amorphous SiO2 with 4.1 Si-CH3 per nm², Si atom (in a molecule with no bond to the surface; bonded to 3 O and C) of intact adsorbed (3-aminopropyl)triethoxysilane, coverage 0.69 per nm² | PBEsol ΔSCF on r2SCAN+rVV10 geometries (remark: not checked against measurements; one small patch, and a learned potential made the glass) | core-level Si 2p3/2 binding-energy shift (relative to Si bonded to 3 O and C in gaseous APTES): -0.48 eV
clean (100) surface of germanium with p(2×2) ordering of buckled dimers, Si atom (in H8NSi3; bonded to 2 H and N, and to Ge of the surface) of reacted trisilylamine (split into H8NSi3 (on Ge) and H (on Ge)), surface concentration Γ = 0.78 nm⁻² | HSE06 ΔSCF on r2SCAN+rVV10 geometries (remark: not checked against measurements; other products may be lower) | Si 2p3/2 photoelectron binding-energy shift ΔE_b, taking Si bonded to 3 H and N in gaseous SiH3(NSi2H6) as zero: -1.53 eV
am-InGaZnO4 with a surface OH concentration of 6.9 per nm², Si atom (in Cl5Si2; bonded to 2 Cl and Si, and to O of the surface) of reacted Si2Cl6 (split into Cl5Si2 (on O) and Cl (on Ga)), surface concentration Γ = 0.86 nm⁻² | HSE06 ΔSCF on r2SCAN+rVV10 geometries (remark: not checked against measurements; one small patch, and a learned potential made the glass; the surface is metastable, as it has a lower form; other products may be lower) | Si 2p3/2 core-electron binding energy shift (ΔCEBE) relative to Si bound to 3 Cl and Si in an isolated Si2Cl6 molecule: -1.71 eV
hydroxylated m-ZrO2(-111) at a bridging OH coverage of 4.5 nm⁻², Si atom (bonded to N and 3 C) of intact adsorbed SiMe3(NMe2), surface concentration Γ = 0.75 nm⁻² | HSE06 ΔSCF on r2SCAN+rVV10 geometries (remark: not checked against measurements; a bond of the surface opens) | ΔBE(Si 2p3/2) vs. Si bonded to N and 3 C in Me3SiNMe2(g): -0.22 eV